Task: estimate the r²SCAN+U result for the (110) surface of Ba5Y8Mn4O21 in I4/m.
Answer: valence band maximum below the vacuum level 2.93 eV

Q: What does r2SCAN meta-GGA give for the (100) surface of OsSe2 in Pa-3?
A: The valence band maximum below the vacuum level is 4.96 eV.

Task: estimate the r2SCAN meta-GGA result for the (100) InAlN2 surface in Pna2_1.
Answer: valence band maximum below the vacuum level 5.38 eV

Q: What does r²SCAN+rVV10 give for the (001) orthorhombic lanthanum titanium trioxide surface in Pnma?
A: The valence band maximum below the vacuum level is 2.76 eV.

Task: estimate the r2SCAN meta-GGA result for the (101) surface of Ba2MnTe3 in Pnma.
Answer: valence band maximum below the vacuum level 3.50 eV

Q: What does r2SCAN meta-GGA give for the (100) discandium trisulfide surface in Fddd?
A: The valence band maximum below the vacuum level is 5.83 eV.

Q: What does r²SCAN+U give for the (01-1) facet of rhodonite (manganese(II) metasilicate)?
A: The valence band maximum below the vacuum level is 5.90 eV.

Q: What does r2SCAN meta-GGA give for the (011) indium oxide fluoride surface in Fddd?
A: The valence band maximum below the vacuum level is 7.31 eV.

Q: What does r2SCAN meta-GGA give for the (10-14) BiAl(BO3)2 surface in R-3?
A: The valence band maximum below the vacuum level is 6.74 eV.

Task: estimate the r2SCAN meta-GGA result for the (0001) RbPd2Se3 surface in P-3m1.
Answer: valence band maximum below the vacuum level 3.48 eV

Task: estimate the r²SCAN+rVV10 result for the (112) surface of AgReO4 in I41/a.
Answer: valence band maximum below the vacuum level 7.27 eV

Q: What does r2SCAN meta-GGA give for the (211) surface of InSe in I4/mmm?
A: The valence band maximum below the vacuum level is 5.15 eV.

Task: estimate the r2SCAN meta-GGA result for the (10-10) AuInO2 surface in P6_3/mmc.
Answer: valence band maximum below the vacuum level 5.38 eV

Task: estimate the r2SCAN meta-GGA result for the (01-12) alpha-quartz-type gallium(III) arsenate surface.
Answer: valence band maximum below the vacuum level 8.21 eV

Task: estimate the r²SCAN+rVV10 result for the (100) antimony orthophosphate surface in P2_1/c.
Answer: valence band maximum below the vacuum level 6.62 eV

Q: What does r²SCAN+rVV10 give for the (112) In2SbAs surface in P-4m2?
A: The valence band maximum below the vacuum level is 4.87 eV.

Task: estimate the r2SCAN meta-GGA result for the (10-10) LuAuS2 surface in P6_3/mmc.
Answer: valence band maximum below the vacuum level 6.01 eV

Task: estimate the r2SCAN meta-GGA result for the (10-10) Rb2Mg2Si2O7 surface in P-31m.
Answer: valence band maximum below the vacuum level 3.68 eV

Q: What does r2SCAN meta-GGA give for the (001) surface of Ruddlesden-Popper Sr3Fe2O6 in I4/mmm?
A: The valence band maximum below the vacuum level is 3.69 eV.

Task: estimate the r2SCAN meta-GGA result for the (0001) Cs3Nd(PO4)2 surface in P-3m1 (remark: 4f levels left out).
Answer: valence band maximum below the vacuum level 4.79 eV

Task: estimate the r2SCAN meta-GGA result for the (10-11) SrMg2As2 surface in P-3m1.
Answer: valence band maximum below the vacuum level 3.94 eV

Q: What does r²SCAN+rVV10 give for the (100) surface of NaAsTe2 in C2?
A: The valence band maximum below the vacuum level is 5.39 eV.

Q: What does r2SCAN meta-GGA give for the (10-11) ZnTaO3 surface in P-31m?
A: The valence band maximum below the vacuum level is 5.91 eV.

Q: What does r2SCAN meta-GGA give for the (010) surface of NbO2F in Cc?
A: The valence band maximum below the vacuum level is 8.15 eV.